| Compound | System | Method | Mean Bader charge on Ba atoms [e] | Mean Bader charge on Zr atoms [e] | Mean Bader charge on O atoms [e] |
|---|---|---|---|---|---|
| antipolar Pbca-ZrO$_2$ with 6.25% of the host cations replaced by barium and 3.12% of the oxygen sites left vacant to compensate | film constrained in plane to the (001) net of the polar phase, biaxially strained by +2%, own lowest-energy orientation, alloy modeled by one Zr$_{30}$Ba$_2$O$_{62}$ SQS | r2SCAN+rVV10 | 1.55 | 2.67 | -1.34 |